Simulation summary

Crystal	Symmetry	Theory	Computed band gap [eV]
2H-AlCuO2	-	GW (G0W0@PBE)	3.2
SnWS2Se2	P2/m	r2SCAN+rVV10	0.0